an intermediate of the gas-phase protolysis Ir(hfac)(CO)2 + HI → IrI(CO)2 + Hhfac, singlet, whose only reacting bonds are the old Ir-O and the new Ir-I; Hhfac: hexafluoroacetylacetone (enol), hfac: hexafluoroacetylacetonate / ωB97X-D3(BJ) / length of the Ir–O bond that is cleaved in the reaction: 2.07 Å / Mayer bond order of the reaction's scissile Ir–O bond: 0.68 / length of the H–I bond that is cleaved in the reaction: 2.98 Å / Mayer bond order of the reaction's scissile H–I bond: 0.04 / Ir-I bond distance (bond that forms during the reaction): 2.62 Å / MBO of the Ir–I bond that forms in the reaction: 0.79